Calculated properties

At the GGA-PBE level, a (10-10) slab of GaSc2N3 [P-3m1] (film 8.2 angstroms in thickness) shows a surface energy σ of 2.55 J/m2. At the GGA-PBEsol level, a (11-20) slab of KRbCl2 [R-3m] (film 4.5 angstroms in thickness) shows an IP of 5.98 eV. According to TPSS, GeSiO4 [I4_1md] has a conduction-band effective mass of 0.34 m0. According to PBE+D3, a 2D sheet of GaAlSeS (remark: doubtful) has an IP of 5.51 eV. At the PBE+D3(BJ) level, a 2D sheet of GaCuSTe [Pm] (N = 2 layers) shows an average distance from each atom to its closest neighbor of 2.389 Å, a distance between the outermost atomic planes of 13.50 Å and an average spacing between neighboring layers of 7.559 Å. According to r²SCAN, a (001) film of Te (about 10 Å thick, with Se for the outermost Te) has a work function Φ of 5.69 eV. According to r²SCAN, the (0001) surface of InGaO3 [R-3] (14.3 Å film) has an E_vac − E_CBM of 3.89 eV. At the GGA-PBEsol level, a (010) slab of NbTaO5 [Cm] (film 7.7 angstroms in thickness) shows an IP of 6.49 eV. At the GGA-PBEsol level, a (001) slab of VZrSi [P4/nmm] (film 14.5 angstroms in thickness) shows an electronic DOS in a window of about ±0.2 eV centered on the Fermi energy of 0.872 states/eV per atom. At the DFT-LDA level, a 2D sheet of HfSSe [P-3m1] (1-layer-thick film) shows an E_vac − E_CBM of 5.28 eV. According to GGA-PBE, Zn4CdMgO6 [P3m1] has a lattice constant a of 3.335 Å and a c-axis lattice parameter of 16.28 Å. At the DFT-LDA level, ReAg2Cl6 [R-3] shows a largest on-site spin moment of 0.001 μB. At the GGA-PBEsol level, the (010) surface of TiTaAl4 [Amm2] (3.9 Å film) shows an electronic DOS in a window of about ±0.2 eV centered on the Fermi energy of 0.712 states/eV per atom. According to r²SCAN, the Te_Zn^× defect (site 2 of 5) in Zn5CdSe5Te [Cm] (calculated in a cell of 36 atoms) has an average nearest-neighbor outward relaxation at the defect site of 0.286 Å and a maximum change in position of a host atom of 0.572 Å. At the PBE+D3(BJ) level, a neutral Zr vacancy in Hf2ZrSe6 [P-3m1] (36-atom cell) (remark: doubtful: the moment doesn't fit the electron count, so bands are partly filled on this k-mesh) shows a total spin magnetic moment of the cell of 0.666 μB and a largest on-site spin moment of 0.059 μB. According to DFT-LDA, Ge2SSe [P2_1/m] (remark: doubtful: it includes the strain energy of another functional's geometry) has a ΔH_f of -0.28 eV atom⁻¹. At the HSE level, LuLa3O6 [Cm] shows a theoretical largest eigenvalue gap in the neighborhood of the Fermi level of 5.408 eV and a theoretical electronic gap between occupied and empty levels of 5.408 eV. According to GGA-PBEsol, the (11-20) surface of FePt [R-3m] (9.4 Å film) has a magnetization M of 1.64 μB per atom. According to r2SCAN+SOC, the Sb_Ge defect in WGeSi [C2/m] (1 out of 12) (remark: doubtful: it includes the strain energy of another functional's geometry) has a substitutional energy of 1.56 eV. At the DFT-LDA level, the (11-20) surface of Ga2AlAsSb2 [P3m1] (8.5 Å film) shows a theoretical E_g of 0.78 eV. According to GGA-PBE, a (11-20) slab of AlScN2 [P-6m2] (film 7.0 angstroms in thickness) has an IP of 3.37 eV. At the r²SCAN level, a (11-20) slab of Ga2NAs [P3m1] (film 7.1 angstroms in thickness) shows a theoretical minimum direct band gap of 0.852 eV. According to mBJ, hexagonal zinc metatitanate has a theoretical E_g of 3.90 eV. In the lab, it shows a band gap of 3.1 eV. At the PBE0@PBE level, a (110) slab of thortveitite-type yttrium disilicate (film 16.3 angstroms in thickness) shows an E_vac − E_CBM of 1.37 eV.